Simulation summary

- NaFeSn$_2$O$_6$ [C2/c, #15], +1.6% biaxial (001) strain at constant perpendicular cell length: optB88-vdW (remark: not the ground state) magnetic moment per atom 0.50 μ_B/atom